Computed values

O-transfer step from adsorbed MoOCl to the Mo(110) surface, MoOCl* → MoCl* + O* by optB88-vdW//rev-vdW-DF2 (remark: the same calculation in rev-vdW-DF2 missed its lab check) -> forward barrier E_a,fwd, referenced to the adsorbed reactant 0.48 eV
amorphous AlN, reaction Al-N + H2O → Al-OH + H-N of one molecule with one Al-N bond, at one 1.87 Å bond picked as typical, with the attacked Al bonded to 4 N, and the leaving N to 3 Al at angles of 110° and 114° to the bond by PBE0-D3(BJ) on r2SCAN+rVV10 geometries (remark: a learned potential made the glass) -> calculated electronic gap of the cell at k = 0 before the gas molecule enters 4.45 eV
beta-Si3N4, antisite silicon on the nitrogen sublattice, N site, CN = 3 (Si), d_avg = 1.73 Å, M = 1 μB (q = 0), 0 μB (q = -1), metastable at q = -1 by DD-r2SCAN (remark: one charge is never the lowest (negative U); such values missed their lab check) -> vertical luminescence energy for conduction-band electron capture, initial defect charge 0 1.35 eV, vertical optical transition energy for electron ionization at q = -1 2.83 eV, photon energy of vertical emission on hole capture at charge -1, if radiative 4.12 eV, vertical photoionization energy for hole emission from charge state 0 5.60 eV
Pb (single atom) / free-standing pristine 1L 1H-MoS2 by HSE06+rVV10 on r2SCAN+rVV10 geometries (remark: the same calculation in r2SCAN+rVV10 missed its lab check) -> binding energy at the most stable site, relative to the free atom (positive = bound) 1.11 eV, energy at the top of the pass-through barrier, relative to the atom far from the sheet 5.36 eV
reaction Si3H8* + Br* → SiH3SiH2SiH2* + HBr* on Si-terminated C54-TiSi2(111) precovered with 8.8 Br per nm², periodic surface cell of 1.36 square nanometres by r2SCAN+rVV10//rev-vdW-DF2 (remark: not checked against measurements; the surface itself rearranges; the layer rearranges into a lower form than its reference; it may split as it lands; an adsorbed state may be short-lived; the layer rearranges into a higher form than its reference, and a lower one may exist; the layer has a lower arrangement that the search missed; the search may have missed a lower arrangement of the layer; may include a further rebuilding of the surface; the layer is metastable) -> energy change of the surface reaction, each species adsorbed on its own 1.08 eV
adsorbed Al(C2H5)2(acac) on the mixed Al/Co-terminated CoAl(110) surface, acac: acetylacetonate by r2SCAN+rVV10//rev-vdW-DF2 (remark: the same calculation in rev-vdW-DF2 missed its lab check on binding energies; the program warned about an electronic state; the slab's lower magnetic state isn't used) -> ΔG_ads (harmonic approximation, 200 °C, 10 Pa) -0.59 eV, ΔG_ads (harmonic approximation, 300 °C, 10 Pa) -0.23 eV, ΔG_ads (harmonic approximation, 400 °C, 10 Pa) 0.11 eV
GaP, complex formed by hydrogen in an interstitial position and oxygen at the phosphorus position, most stable configuration of each charge state by DFT-HSE06 (remark: it may have changed its form; not checked against measurements) -> strain-induced change in formation energy of the defect in charge state 0, most favourable orientation, (001) biaxial strain of -2% -210 meV, strain-induced change in formation energy of the defect in charge state 0, most favourable orientation, (001) biaxial strain of +2% 61 meV
H-covered diamond(111), reaction H* + H* → H2(g) (recombinative desorption) at two neighbouring top atoms (C-H and C-H), computational cell spanning 0.88 nm^2 by r2SCAN+rVV10 (remark: not checked against measurements; a structure isn't fully relaxed) -> reaction energy (to the adsorbed products, before desorption) 4.06 eV, volatile by-product desorption energy 0.06 eV
the gas-phase dissociation AlBr3(py)⁻ → AlBr2(py)⁻ (as loosely held pieces) + Br, py: pyridine by ωB97M-V//ωB97X-D3(BJ) (remark: not checked against measurements; a ground state's spin is unsure) -> 0 K dissociation energy 4.37 eV
gaseous InMe2(StBu)⁻, doublet, anion of: (tert-butanethiolato)dimethylindium by ωB97X-D3(BJ) -> shortest centre–ligand In–C bond distance 2.212 Å, longest center-to-ligand In–C distance 2.223 Å, In–S distance 2.528 Å, carbon–indium–carbon angle 111 °, C-In-S bond angle (min.) 100 °, largest C–In–S bond angle 109 °
non-crystalline In-Zn oxide of metal composition In:Zn = 1:3, O atom (bonded to 1 In and 3 Zn; 3.27 Å from the defect) at an O vacancy holding two H (charge +2; as one H on metal and a hydroxyl; the missing O was bonded to 1 In and 3 Zn; nearest metals Zn at 1.9 Å, Zn at 1.9 Å, In at 2.4 Å, Zn at 2.5 Å and Zn at 3.0 Å) by HSE06 on r2SCAN geometries (remark: such values missed their lab check; a learned potential made the glass) -> ¹⁷O C_Q 3.88 MHz
electron-induced dipolar dissociation of gaseous MoF4(NH2) into F⁻ and MoF3(NH2)⁺ by B2GP-PLYP-D3(BJ)//ωB97X-D3(BJ) (remark: not checked against measurements) -> thermodynamic threshold energy at 0 K 9.38 eV
gaseous Ga(C9H21Sb)(tBu)3 (C9H21Sb has SMILES C[CH](C)[Sb]([CH](C)C)[CH](C)C), from the crystal with space group P21/c, 4 formula units per primitive cell by rev-vdW-DF2 -> molecular dipole moment 4.44 D, mean Ga–C bond distance 2.059 Å, mean Ga–Sb bond distance 2.962 Å
single gas-phase pair of neutral Co and Ni atoms, best candidate found for the electronic ground state by scalar-relativistic r2SCAN -> energy of the next electron configuration found above the lowest at 0.25 Å separation 0.44 eV, energy of the next electron configuration found above the lowest at 0.3 Å separation 0.22 eV, energy of the next electron configuration found above the lowest at 0.35 Å separation 0.27 eV, energy of the next electron configuration found above the lowest at 0.45 Å separation 0.23 eV, energy of the next electron configuration found above the lowest at 0.5 Å separation 0.01 eV, energy of the next electron configuration found above the lowest at 0.6 Å separation 0.71 eV
baddeleyite-type HfO2, mercury at the hafnium position, M_tot = 0 μ_B at q = 0, M_tot = 1 μ_B at q = -1 by DFT-r2SCAN (remark: a lower electronic state was found; one vibration describes it poorly; the host also self-traps holes; such barriers missed their lab check, and real ones can be far lower) -> classical activation energy for hole capture at charge -1, from the CC diagram 0.05 eV
BN in F-43m, interstitial Cu at the coherent twin boundary on (111), a rotation twin, charge +1 by PBEsol on r2SCAN geometries (remark: not checked against measurements) -> minimum segregation energy over sites in the planar fault, for the side of the polar fault on which the defect has the lower energy, negative if bound to the fault -0.594 eV
polar Pca2₁ Hf0.5Zr0.5O2 containing Ga on 6.25% of cation sites together with compensating O-site vacancies on 1.56% of O sites, (001) film, ε_xx = ε_yy = -2%, single SQS cell (Hf15Zr15Ga2O63) by r2SCAN+rVV10 (remark: not checked against measurements) -> tr(ε^S)/3 (static, relative) 23.0, low-frequency dielectric constant along the growth direction at constant strain 27.2, direction-averaged optical permittivity 4.85, ε_aa(0) at fixed strain, a being the long axis 19.2, strain-clamped static dielectric constant ε_bb 22.6, ε_cc(0) at fixed strain, c being the polar axis 27.2
hydroxylated (101) face of α-cristobalite SiO2 with 4.9 OH nm⁻² present as single silanols, band of the O-H stretch of weakly hydrogen-bonded OH bonded to Hf and Si (one mode per cell) at the reacting site after the step O-HfCl3* + H2S → O-HfCl2(SH)* + HCl (earlier: HfCl4 binds at O-H and loses Cl as HCl), slab model with a cell area of 1.6 nm² by DFT-PBEsol (remark: such values missed their lab check in r2SCAN+rVV10; the product may have lower forms) -> harm. freq. 3358 1/cm
wz-CoO(0001) with 5.7 bridging OH nm⁻², as a model of the native oxide on cobalt, 3-hexyne adsorbed, supercell area 1.40 nm², p_gas = 10 Pa by transition-state theory on optB88-vdW//r2SCAN+rVV10 (remark: not checked against measurements; this method nearly closes the oxide's gap) -> lg θ_eq for molecular adsorption at 250 °C, with no reactions considered -6.1
alpha-Al2O3 in R-3c, Ta on Al's site, charge +2, no free-carrier scattering, 1e20 defects/cm³, averaged over directions by PBEsol (partly with r2SCAN force constants) + T-matrix and Boltzmann transport (remark: the same calculation in r2SCAN missed its lab check on dopants that give free carriers; the defect's scattering is probably a little low; may not be converged in the phonon mesh) -> suppression of the phonon thermal conductivity at 300 K 35 %, increase in thermal resistivity at 300 K 15 m K/kW
the gas-phase dissociative ionization e⁻ + TiOF2 → TiF2 + O⁺ + 2 e⁻ by CCSD(T)//ωB97X-D3(BJ) (remark: not checked against measurements; a large triples correction) -> thermodynamic threshold energy at 0 K 20.51 eV
acid–base equilibrium [Sc(HO2)(H2O)5]²⁺ ⇌ H⁺ + [Sc(HO2)(OH)(H2O)4]⁺ in aqueous medium, ligand, in any protonation state: peroxide by DLPNO-CCSD(T)/CBS//B3LYP-D4 plus ωB97M-V/SMD solvation with no outer waters and a literature proton hydration energy (remark: the same calculation in ωB97M-V/SMD missed its lab check; the method's mean absolute error on like measurements is 4.4 log units) -> pK_a at 25 °C 5.4
interface model 4 of SiO2 on Si(001), Si dangling bond (backed by three Si, a model of the Pb1 centre) near the interface, at a depth of 0.8 Å in the Si from interface 2 by DFT-HSE06 (remark: one site in one model; this method failed its lab check) -> effective correlation energy U (negative for negative-U behavior), charge state 0 1.09 eV
the gas-phase dissociation Pt(O2CH)⁻ (rearranged) → Pt + O2CH⁻ by ωB97M-V//ωB97X-D3(BJ) (remark: not checked against measurements; a ground state's spin is unsure) -> 0 K dissociation energy 1.71 eV
amorphous In-Ga-Zn-O (In:Ga:Zn = 4:2:3), O atom (bonded to 1 In, 1 Ga and 1 Zn; 3.48 Å from the defect) at an O vacancy holding one H (charge -1; as H on metal; the missing O was bonded to 2 In and 1 Ga; nearest metals In at 1.9 Å, In at 2.1 Å, Ga at 2.9 Å, In at 3.1 Å and Ga at 3.2 Å) by DFT-r2SCAN (remark: such values missed their lab check; a learned potential made the glass; it may ionize in a larger cell; metals trap two of the electrons, and in HSE06 such forms are almost never as stable as charge +1; includes a lasting rearrangement of the glass) -> ¹⁷O C_Q 4.17 MHz, EFG tensor asymmetry 0.47
amorphous In-Ga-Zn oxide (In:Ga:Zn = 4:1:1), O atom (bonded to 3 In at 2.13 to 2.20 Å), defect-free, quenched sample 4 by HSE06 on r2SCAN geometries (remark: such values missed their lab check; a learned potential made the glass) -> ¹⁷O C_Q 1.84 MHz
gaseous WO2, name: tungsten dioxide by ωB97M-V without VV10//ωB97X-D3(BJ) (remark: not checked against measurements; spin-contaminated) -> electronic contribution to the mean static polarizability 8.46 Å³
LaSi2 in I41/amd, interstitial Si, in an open site, not as a dumbbell, lowest such form found by r2SCAN + dilute-defect thermodynamics with r2SCAN vibrations (remark: not checked against measurements) -> log10 of the equilibrium defect concentration per lattice site at 400 °C in the stoichiometric crystal -16.9, log₁₀ of the thermal-equilibrium defect concentration per lattice site at 400 °C for an 0.2 at.% La excess -20.5, log₁₀ of the thermal-equilibrium defect concentration per lattice site at 400 °C for an 0.2 at.% Si excess -15.1
amorphous InGaZnO4, O atom (bonded to 2 In and 1 Ga; to 3 In and 1 Ga without the defect; 2.68 Å from the defect) at interstitial H (charge -1; as H on metal; nearest metals In at 1.8 Å, In at 1.9 Å, Ga at 3.1 Å, Ga at 3.2 Å and Zn at 3.4 Å) by DFT-r2SCAN (remark: not checked against measurements; a learned potential made the glass; usually not the lowest form at this charge; includes a lasting rearrangement of the glass; without the cell's charged background, about 0.2 eV higher per unit of positive charge; with the core hole its sign may differ) -> O 1s XPS binding energy shift (initial-state approximation) referenced to the mean of all O sites in the defect-free film -0.06 eV, initial-state O 1s core-level binding energy shift relative to the same atom in the defect-free structure -0.17 eV
a 5-atom W cluster on W(110), unreacted with the surface by r2SCAN+rVV10 (remark: this method missed its lab check) -> energy of the heaped or upright form less the flat-lying form 1.80 eV
polar orthorhombic (Pca21) Hf0.5Zr0.5O2 with Pb on 3.12% of the cation sites and compensating vacancies on 1.56% of the O sites, stress-free, one quasi-random Zr16Hf15PbO63 cell, single domain, axis 1 the long one and 3 along the polarization as counted from fluorite by DFT-r2SCAN (remark: not checked against measurements) -> elastic stiffness C44 87 GPa, elastic stiffness C55 82 GPa, elastic stiffness C66 116 GPa
In2O3 in the amorphous state, In atom (bonded to 5 O; 2.73 Å from the defect) at interstitial H (charge +1; as a hydroxyl; nearest metals In at 2.5 Å, In at 2.6 Å, In at 2.7 Å, In at 2.7 Å and In at 2.7 Å) by DFT-r2SCAN (remark: such values missed their lab check, which had only other elements; a learned potential made the glass) -> ¹¹⁵In nuclear quadrupole coupling constant (C_Q) 175 MHz, EFG tensor asymmetry 0.88